{"formula": "Sr3P14", "sg": "P21/c", "xc": "r²SCAN", "strontium phonon band centre [1/cm]": 86, "phosphorus phonon band centre [1/cm]": 277}
{"formula": "TaON", "sg": "I41md", "xc": "r²SCAN", "tantalum phonon band centre [1/cm]": 174, "oxygen phonon band centre [1/cm]": 425, "nitrogen phonon band centre [1/cm]": 568}